First-principles data

tetragonal Al2WCl2 in #139
functional: r2SCAN meta-GGA
calculated band-gap energy: 0.00 eV

trigonal ordered Ga0.2Al0.8 in #164
functional: r2SCAN meta-GGA
E_form: 0.02 eV/atom

hexagonal NdOF in #189
functional: HSE06 hybrid DFT
remark: 4f levels left out
calculated band-gap energy: 4.06 eV

trigonal PbSnSb2Te2 in #156
functional: HSE06 hybrid DFT
calculated direct band gap: 0.54 eV

NaAl4W3Re4O27 in P21, wavelength: 633, thickness: 10
functional: r2SCAN meta-GGA
minimum ħω_p over polarizations: 0.02 eV
plasma frequency anisotropy ω_p,mid/ω_p,max along the principal axes: 0.98
transparency bandwidth above the lowest plasmon energy: 1.04 eV
reflectance at 633 nm: 32 %
negative of the ratio of the real to the imaginary part of the permittivity at 633 nm: 0.00
CIE 1976 lightness (L*): 28

orthorhombic MgCu2Ge in #63
functional: phonons alone in r²SCAN, at 300 K
mean free path of conduction electrons at room temperature with the r2SCAN meta-GGA: 11.7 nm

orthorhombic Co2Ni in #63
functional: DFT (PBEsol)
e-ph-limited resistivity at room temperature, minimised over current direction: 2.18 μΩ·cm
average phonon-limited current spin polarization: 93 %
magnitude of the mean phonon-limited current spin polarization: 93 %
phonon-limited current spin polarization P, maximized over direction: 94 %

monoclinic ordered ZnI2.5Cl0.5 in #5, (10-1) face
functional: r2SCAN meta-GGA
surface formation energy: 0.14 J/m^2

hexagonal WB3As5 in #186
functional: r2SCAN meta-GGA
magnetic moment: 0.00 Bohr magnetons per atom

Sr4Ca2V5MoO18 in P4/mmm
functional: r2SCAN meta-GGA
remark: the magnetic order is undecided
magnetic moment: 0.08 Bohr magnetons per atom

In2GeTe in I-42d
functional: r2SCAN meta-GGA
E_form: -0.25 eV/atom

rhombohedral Cs2NaPt3RhTe6 in #166, carriers: holes
functional: full matrix elements in PBEsol, on HSE06's bands
remark: not converged
hole mobility calculated with full matrix elements: 86 cm²/Vs

rhombohedral Ca6La6ScGa6Al6Hf6SbO48 in #148
functional: TASK
calculated energy difference ΔE_g between the smallest direct and fundamental band gaps in TASK: 0.05 eV

monoclinic ZrMo2O8 in #12, wavelength: 213, thickness: 1000, diameter: 30, bias: 2, gap: HSE06, bands: semilocal
functional: a photodiode's simulation (drift-diffusion, with HSE06's gap and AMSET on r²SCAN's bands)
photodetector bandwidth: 3.23 GHz
QE (λ = 213 nm): 100 %
product of 3 dB bandwidth and QE: 3.23 GHz
photocurrent density at saturation: 587.8 A/cm²

tetragonal CsAl(CN2)2 in #122
functional: HSE06 hybrid DFT
calculated direct band gap: 4.77 eV

tetragonal ordered Hg0.5Cd0.5S in #122, temperature: 300
functional: Boltzmann equation in r²SCAN+rVV10
orientation-averaged phonon thermal conductivity at room temperature from r²SCAN Boltzmann transport calculations: 0.66 W m-1 K-1
300 K lattice thermal conductivity (LTC) in the lowest-κ direction from r2SCAN Boltzmann transport calculations: 0.63 W m-1 K-1
max/min LTC anisotropy at room temperature (DFT-r2SCAN + BTE): 1.14
mean relative phonon linewidth at room temperature (dispersion-corrected r2SCAN): 5.6 %
fraction of the phonon thermal conductivity carried by interband tunneling at room temperature (r2SCAN BTE): 21.71 %

trigonal Cu6Ge2HI6Br in #156
functional: r²SCAN with independent particles and HSE06's gap, where absorption reaches 1 per μm
photon energy at which the absorption coefficient reaches 1 μm⁻¹: 0.99 eV

KCuO2 in Pmmm
functional: HSE06 hybrid DFT
calculated band-gap energy: 2.54 eV

β-Ca3N2
functional: r2SCAN meta-GGA
G: 41 GPa
Young's modulus E: 105 GPa

ilmenite-type ZnGeO3
functional: r2SCAN meta-GGA
largest eigenvalue of κ_lat (r2SCAN, phonon BTE, T = 300 K): 10.66 W m-1 K-1

orthorhombic YCuO3 in #62
functional: r²SCAN+U
bulk modulus B_0: 187 GPa

tetragonal Fe3Co4 in #123
functional: r2SCAN meta-GGA
theoretical density: 8.42 g/cm^3
decomposition energy (negative if stable): 5 meV per atom
cohesive energy: 4.88 eV/atom
DOS at E_F: 0.44 per eV per atom

PbC2NH8I2Br in P1
functional: HSE06 hybrid DFT
calculated band-gap energy: 2.32 eV

tetragonal CuAl4Sb3Te2 in #119, (001) face
functional: r2SCAN meta-GGA
remark: may be polar
surface formation energy: 0.92 J/m^2